First-principles data

Crystal & Case & Theory & Remark & Result \\
\hline
B-transfer step from adsorbed BN(CH3)2 to the Mo(111) surface, BN(CH3)2* → N(CH3)2* + B* & - & optB88-vdW//rev-vdW-DF2 & the same calculation in rev-vdW-DF2 missed its lab check & E_a from the adsorbed reactant 1.09 eV \\
HF-modified H:Si0.5Ge0.5(100)-(2×1) (1.6 added HF/nm², originally one H per dimer atom) & recoil ejection of SiF2 from the surface, kick along the outward normal to the group SiF2 as a whole, which has 1 Si-Si and 1 Si-Ge bonds to the surface and whose Si lies 1.45 Å below the highest atom, 1.22 nm² cell at 0 K & RPBE on r²SCAN geometries & not checked against measurements & energy cost of removing a neutral SiF2 group with both fragment and surface held rigid 2.60 eV \\
aqueous cleavage of the Ga-O bond of Ga(OH)2(H2O)-OZn(OH)(H2O)2 (a cluster model of an oxide of In, Ga, Zn or Sn, such as IGZO or ITO) by OH⁻ & hydrolysis reaction, 3 additional explicit waters, etchant concentration 1 mol/L & ωB97M-V/SMD//B3LYP-D4 & this method missed its lab check; the change with temperature is unreliable; the metal has fewer neighbors than in many solids, so may react far more easily than its film; the metal may hold too few waters; ωB97M-V's barriers on metals are below measured ones; forms with a further bridge, which can be much lower, were left out & ΔG‡(80 °C, largest rise from reactants or any earlier minimum) 37.8 kJ mol⁻¹; decadic logarithm of the Eyring–Polanyi rate per bond in s⁻¹ at 80 °C with etchant at 1 mol dm⁻³ 7.3 \\
P21/c HfO2 with 3.12% of the cations replaced by Ti & fully relaxed, single Hf31TiO64 SQS & r²SCAN+rVV10 & - & mean net Bader charge of Ti 2.35 e; mean net Bader charge of Hf 2.72 e; mean net Bader charge of O -1.36 e \\